Computed values

| Compound | Symmetry | Theory | Remark | Result |
|---|---|---|---|---|
| VFe4Pd5 | P4/mmm | DFT (r2SCAN) | - | electric field gradient (EFG) V_zz at vanadium nuclei 1.86 ×10²¹ V/m²; η_Q(V) 0.00; V quadrupolar coupling magnitude 2.34 MHz; highest pure quadrupole resonance frequency of vanadium 0.501 MHz |
| AuSi3Sr2 | Fmmm | DFT (r2SCAN) | - | average volume of strontium atoms by Bader partitioning 19.3 Å3; average volume of gold atoms by Bader partitioning 30.4 Å3; average volume of silicon atoms by Bader partitioning 24.2 Å3 |
| Na2DyMoO4(PO4) | Ibca | DFT (r2SCAN) | - | P–O nearest-neighbor distance 1.53 Å; Mo–O nearest-neighbor distance 1.76 Å; Dy–O nearest-neighbor distance 2.27 Å; Na–O nearest-neighbor distance 2.27 Å |
| NpO6SrTm | P-31c | hybrid DFT (HSE06) | 4f levels left out | computed energy gap 3.21 eV |
| C12H13BrO3 | P21 | r2SCAN+rVV10 | - | H–O nearest-neighbor distance 0.98 Å; C–H nearest-neighbor distance 1.08 Å; C–C nearest-neighbor distance 1.38 Å; C–O nearest-neighbor distance 1.39 Å; C–Br nearest-neighbor distance 1.91 Å |
| As3Cu4O12Pb | P-1 | DFT (r2SCAN) | - | computed energy gap including spin-orbit interaction 0.00 eV |
| Mg5Pd2In5 | C2/m | DFT (r2SCAN) | - | average Mg Bader charge 1.47 e; average Pd Bader charge -1.83 e; average In Bader charge -0.74 e |
| Br2Cl6Ir | C2/c | r2SCAN+rVV10 | - | electron effective mass 38.00 m0 |